First-principles data

Formula  Space group  Case  Functional  Result
SrNi2Al9  P6/mmm  (11-20) surface, ending in 2 Al over 2 Al and SrNi2Al3 and, on the other side, ending in 2 Al over SrNi2Al3  r2SCAN meta-GGA  average surface energy 1.23 J m-2; average of the principal surface stresses (mean of both faces, tension positive) 1.6 N/m
Mg1 O8 Zn7(010) surface  No. 8  outermost layer MgZn3O4, subsurface Zn4O4 and, on the other side, outermost layer Zn4O4, subsurface MgZn3O4  r2SCAN meta-GGA  average surface energy 1.21 J m-2; average of the principal surface stresses (mean of both faces, tension positive) -0.6 N/m
La2Pd2AsPO2  P4mm  (101) surface, ending in As over PdO and, on the other side, ending in P over PdO  r2SCAN meta-GGA  average surface energy 0.87 J m-2; average of the principal surface stresses (mean of both faces, tension positive) 1.3 N/m
CdAs2  I4122  (110) surface, ending in half a plane of Cd over 2 As  r²SCAN+rVV10  average surface energy 0.66 J m-2; average of the principal surface stresses (mean of both faces, tension positive) -0.3 N/m
Co1 La4 Mg1(111) surface  No. 216  outermost layer Mg3Co, subsurface 3 La and, on the other side, outermost layer 3 La, subsurface 3 La and La  r2SCAN meta-GGA  average surface energy 0.81 J m-2; average of the principal surface stresses (mean of both faces, tension positive) 0.3 N/m
Ru3 Si2 Y1(10-10) surface  No. 191  outermost layer Si, subsurface 2 Ru and, on the other side, outermost layer YRu, subsurface Si  r2SCAN meta-GGA  average surface energy 2.14 J m-2; average of the principal surface stresses (mean of both faces, tension positive) 1.4 N/m
Bi8 Se7(0001) surface  No. 164  outermost layer Bi, subsurface Bi, Se, Bi, Se, Bi, Se, Bi, Bi, Se, Bi, Se, Bi, Se, Se, Bi, Se, Bi, Se, Bi, Bi, Se, Bi, Se, Bi, Se, Bi, Bi, Se, Bi, Se, Bi, Se and Se and, on the other side, outermost layer Se, subsurface Bi, Se, Bi, Se, Bi, Bi, Se, Bi, Se, Bi, Se, Se, Bi, Se, Bi, Se, Bi, Bi, Se, Bi, Se, Bi, Se, Bi, Bi, Se, Bi, Se, Bi, Se and Se  r²SCAN+rVV10  average surface energy 0.21 J m-2; cleavage energy 26.0 meV Å⁻²; average of the principal surface stresses (mean of both faces, tension positive) 0.7 N/m
In1 Pd2 Ti1(111) surface  No. 225  outermost layer a half layer of Pd, subsurface Ti and, on the other side, outermost layer a half layer of Pd, subsurface In  r2SCAN meta-GGA  average surface energy 1.61 J m-2; average of the principal surface stresses (mean of both faces, tension positive) 1.9 N/m
C4H14Br4N2Pb(001) surface  No. 2  outermost layer 2 H, subsurface 2 H and N and, on the other side, outermost layer 2 Br, subsurface 2 Pb, 2 Br, 2 H, 2 H and N  r²SCAN+rVV10  average surface energy 0.26 J m-2; average of the principal surface stresses (mean of both faces, tension positive) 0.1 N/m
In2 Se4 Sr1(010) surface  No. 70  outermost layer a half layer of Sr, subsurface Se, In2Se2, Se, Sr and Se  r²SCAN+rVV10  average surface energy 0.55 J m-2; E_SS − E_V (filled surface states) 0.44 eV; average of the principal surface stresses (mean of both faces, tension positive) -0.2 N/m
Sb16Te3  R-3m  (0001) surface, ending in Sb over Sb, Sb, Sb, Sb, Sb, Sb, Sb, Sb, Sb, Sb, Sb and Sb and, on the other side, ending in Te over Sb  r²SCAN+rVV10  average surface energy 0.22 J m-2; average of the principal surface stresses (mean of both faces, tension positive) 0.8 N/m
F3 Ga1 H3 N1(120) surface  No. 39  outermost layer a half layer of H4F2, subsurface N  r²SCAN+rVV10  average surface energy 0.69 J m-2; E_SS − E_V (filled surface states) 0.78 eV; average of the principal surface stresses (mean of both faces, tension positive) 0.1 N/m
Ru1 Si1 Ti1(011) surface  No. 46  outermost layer Si, subsurface Ti2Ru2 and, on the other side, outermost layer 2 Ru, subsurface 2 Si and 2 Ti  r2SCAN meta-GGA  average surface energy 2.72 J m-2; average of the principal surface stresses (mean of both faces, tension positive) 2.7 N/m
S5 Ta3(10-1) surface  No. 1  outermost layer 5 S, subsurface 5 Ta, 5 S and Ta and, on the other side, outermost layer Ta, subsurface 5 S  r2SCAN meta-GGA  average surface energy 0.62 J m-2; average of the principal surface stresses (mean of both faces, tension positive) 0.0 N/m
Ca1 Cu3 O4(111) surface  No. 223  outermost layer Ca, subsurface Cu3O4 and, on the other side, outermost layer Cu3O4, subsurface Ca  r2SCAN meta-GGA  average surface energy 1.28 J m-2; average of the principal surface stresses (mean of both faces, tension positive) 1.1 N/m
ZrCu5  F-43m  (110) surface, ending in 2 Cu over ZrCu3 and, on the other side, ending in ZrCu3 over 2 Cu  r2SCAN meta-GGA  average surface energy 1.88 J m-2; average of the principal surface stresses (mean of both faces, tension positive) 1.9 N/m
C1 Ru3 Zr1(111) surface  No. 221  outermost layer C, subsurface ZrRu3 and, on the other side, outermost layer ZrRu3, subsurface C  r2SCAN meta-GGA  average surface energy 2.71 J m-2; average of the principal surface stresses (mean of both faces, tension positive) 1.8 N/m
Hf1 N1 Zr1(10-11) surface  No. 156  outermost layer Zr, subsurface N and, on the other side, outermost layer Hf, subsurface N  r2SCAN meta-GGA  average surface energy 1.66 J m-2; average of the principal surface stresses (mean of both faces, tension positive) 2.1 N/m
Fe14CoAl  Cmmm  (110) surface, ending in Fe3Al over 4 Fe and, on the other side, ending in 4 Fe over Fe3Co  r2SCAN meta-GGA  average surface energy 2.56 J m-2; average of the principal surface stresses (mean of both faces, tension positive) 2.1 N/m
Ga1 La2 Ni4 P3(001) surface  No. 115  outermost layer La, subsurface P and, on the other side, outermost layer Ni, subsurface GaP  r2SCAN meta-GGA  average surface energy 1.53 J m-2; average of the principal surface stresses (mean of both faces, tension positive) 0.9 N/m
Mg(NO3)3  Cc  (20-1) surface, ending in Mg over O and, on the other side, ending in O over O and N  r2SCAN meta-GGA  average surface energy 0.065 J m-2; average of the principal surface stresses (mean of both faces, tension positive) 0.1 N/m
ZrNiAl-type LaPtSn(11-21) surface  -  outermost layer PtSn, subsurface La and, on the other side, outermost layer 2 Pt, subsurface 2 La  r2SCAN meta-GGA  average surface energy 0.95 J m-2; average of the principal surface stresses (mean of both faces, tension positive) 1.6 N/m
Cd2 Cu1 Ga1 Te4(110) surface  No. 121  outermost layer CuGaTe2, subsurface Cd2Te2 and, on the other side, outermost layer Cd2Te2, subsurface CuGaTe2  r²SCAN+rVV10  average surface energy 0.42 J m-2; average of the principal surface stresses (mean of both faces, tension positive) 0.4 N/m
Ga2 Sr1 Te4(001) surface  No. 66  outermost layer a half layer of Sr, subsurface Te  r²SCAN+rVV10  average surface energy 0.51 J m-2; E_SS − E_V (filled surface states) 0.18 eV; average of the principal surface stresses (mean of both faces, tension positive) -0.1 N/m